Calculated properties

hybrid DFT (HSE06) gives Sc<sub>3</sub>CoNi<sub>2</sub> (P4/mmm) a density of states N(E) averaged over approximately E<sub>F</sub> ± 0.2 eV of 0.390 states/eV per atom, an electron spin polarization in an energy window around E<sub>F</sub> of 36.27 % and a largest on-site spin moment of 1.543 μB.

TPSS gives ZrPtRuZn (F-43m) a density of states N(E) averaged over approximately E<sub>F</sub> ± 0.2 eV of 0.143 states/eV per atom.

DFT (r2SCAN) gives Sc<sub>3</sub>C<sub>2</sub> (P-3m1) (at 10 GPa) a density of states N(E) averaged over approximately E<sub>F</sub> ± 0.2 eV of 0.272 states/eV per atom.

HSEsol+SOC gives BaCaIr<sub>2</sub>Ge<sub>6</sub> (Amm2) (at 9 GPa) a density of states N(E) averaged over approximately E<sub>F</sub> ± 0.2 eV of 0.295 states/eV per atom.

r2SCAN+rVV10 gives Cr2RhAu5 (I4/mmm) a density of states N(E) averaged over approximately E<sub>F</sub> ± 0.2 eV of 0.545 states/eV per atom, an electron spin polarization in an energy window around E<sub>F</sub> of 72.26 % and a largest on-site spin moment of 3.845 μB.

DFT-PBEsol predicts that NiAlGe (F-43m) (at 4 GPa) has a density of states N(E) averaged over approximately E<sub>F</sub> ± 0.2 eV of 0.331 states/eV per atom and an average Fermi velocity of 9.137 10⁵ m/s.

DFT (r2SCAN) gives Nb<sub>2</sub>PbC (P6<sub>3</sub>/mmc) (on the lattice of Nb2GaC) a density of states N(E) averaged over approximately E<sub>F</sub> ± 0.2 eV of 0.386 states/eV per atom.

DFT (r2SCAN) predicts that InGeGaTe<sub>3</sub> (I4mm) (-1% biaxial strain in the (100) plane) (remark: doubtful: the average over energy may be far from the value at the Fermi level itself, and can even change the other way) has a density of states N(E) averaged over approximately E<sub>F</sub> ± 0.2 eV of 0.340 states/eV per atom.

DFT-PBEsol gives CaIrPd (Imma) a density of states N(E) averaged over approximately E<sub>F</sub> ± 0.2 eV of 0.567 states/eV per atom, a Voigt–Reuss–Hill shear modulus of 64.32 GPa, a VRH-averaged elastic modulus E of 168.1 GPa, an intraband plasma frequency ω<sub>p</sub> (isotropic average) of 4.389 eV, a (ρλ)_avg over directions of 14.12 10⁻¹⁶ Ω m² and a Voigt-Reuss-Hill Poisson ratio ν<sub>VRH</sub> of 0.306.

AM05 gives AuPt<sub>3</sub> (I4/mmm) a density of states N(E) averaged over approximately E<sub>F</sub> ± 0.2 eV of 1.398 states/eV per atom and an average Fermi velocity of 3.208 10⁵ m/s.

hybrid DFT (HSE06) predicts that TiAl2 (Cmmm) (+6.75% shear strain between [100] and [001]) has a density of states N(E) averaged over approximately E<sub>F</sub> ± 0.2 eV of 0.287 states/eV per atom, a strain energy of 22.77 meV per atom and a shear stress τ of 6.974 GPa.

optB88-vdW predicts that black P (+3% shear strain between [100] and [001]) has a density of states N(E) averaged over approximately E<sub>F</sub> ± 0.2 eV of 0.021 states/eV per atom, a strain energy of 3.229 meV per atom and a shear stress τ of 1.732 GPa.